We ran PET-OMat-S (machine-learned potential) on AlB2-type ZrB2 (+3.6% uniaxial deformation along [11-20]) and found that its E(ε) − E(0) is 18.50 meV/atom and its longitudinal stress in uniaxial tension (+) or compression (−) is 15.55 GPa.
When tetragonal Cs2CdPbBr6 (P4/mmm) (biaxially strained by +3% in the (100) plane) is calculated with PET-MAD-S 1.6 (machine-learned potential), the E(ε) − E(0) is 10.30 meV/atom and the mean in-plane stress σ∥ (positive = tensile) is 1.350 GPa.
When trigonal Hg2SSe (P3m1) (biaxially strained by -1.2% in the (0001) plane) is calculated with GGA-PBEsol, the E(ε) − E(0) is 2.370 meV/atom and the mean in-plane stress σ∥ (positive = tensile) is -1.030 GPa.
When cubic MgZn3O4 (P-43m) (-3% uniaxial deformation along [001]) is calculated with GGA-PBE, the E(ε) − E(0) is 1.925 meV/atom and the longitudinal stress in uniaxial tension (+) or compression (−) is -1.531 GPa.